Calculated properties

Crystal & System & Method & Remark & log D (base 10, D in cm²/s) for the +1 charge state at 100 °C & log D (base 10, D in cm²/s) for the +1 charge state at 200 °C & log D (base 10, D in cm²/s) for the +1 charge state at 300 °C & log D (base 10, D in cm²/s) for the +1 charge state at 400 °C \\
\hline
H interstitial defect in amorphous InGaZnO4, cooling rate = 3 K/ps & average over samples & HISS + transition-state theory with r²SCAN prefactors & a learned potential made the glass; the activation energy is too high, to judge by measurements & -19.0 & -15.3 & -12.9 & -11.1 \\